DFT results

According to SevenNet-l3i5 (machine-learned potential), westerveldite (iron monoarsenide) ((100) plane strained biaxially by -0.75%) has an energy relative to the unstrained cell of 0.460 meV/atom and a mean in-plane stress, positive in tension of -0.768 GPa.
At the GGA-PBEsol level, Ru3RhCo2Al6 [Cm] (-3.6% biaxial strain in the (001) plane, other dimensions held) shows an energy relative to the unstrained cell of 58.67 meV/atom and a mean in-plane stress, positive in tension of -22.43 GPa.
At the EAM (force field) level, Fe2 Ni3 [P-3m1] ((0001) plane strained biaxially by -1.5%) shows an energy relative to the unstrained cell of 6.279 meV/atom and a mean in-plane stress, positive in tension of -6.363 GPa.
According to PET-OMat-S (machine-learned potential), CuCoNi2Al4 [Pmmm] (+2% uniaxial strain along [010]) has an energy relative to the unstrained cell of 1.123 meV/atom and a uniaxial stress, positive in tension of 1.401 GPa.